Q: What does r2SCAN+D3(BJ) give for Al2MgSe4 (space group R-3m) (remark: without LO-TO splitting)?
A: The highest Γ-point phonon frequency is 483 cm-1.

Task: estimate the MACE-MPA-0 (machine-learned potential) result for HgZnPd2Pt8 (space group I4/mmm) (in the Pt8Ni2ZnHg lattice) (remark: without LO-TO splitting).
Answer: highest Γ-point phonon frequency 213 cm-1

Task: estimate the HISS result for ZnRa2SeO6 (space group Fm-3m) (in the Ra2ZnTeO6 lattice) (remark: without LO-TO splitting).
Answer: highest Γ-point phonon frequency 653 cm-1

Q: What does r²SCAN give for Cs3Cl2Br (space group P-3m1) (remark: without LO-TO splitting)?
A: The highest Γ-point phonon frequency is 137 cm-1.

Q: What does GGA-PBEsol give for Zn4Ni3Rh (space group P4/mmm) (remark: without LO-TO splitting)?
A: The highest Γ-point phonon frequency is 277 cm-1.

Task: estimate the GGA-PBEsol result for Hf2SiB6 (space group P6/mmm) (remark: without LO-TO splitting).
Answer: highest Γ-point phonon frequency 895 cm-1

Task: estimate the r²SCAN result for VW (space group Fd-3m) (+1.5% biaxial strain in the (111) plane) (remark: without LO-TO splitting).
Answer: highest Γ-point phonon frequency 290 cm-1

Q: What does MACE-MPA-0 (machine-learned potential) give for NiYGe (space group P4/nmm) (remark: without LO-TO splitting)?
A: The highest Γ-point phonon frequency is 201 cm-1.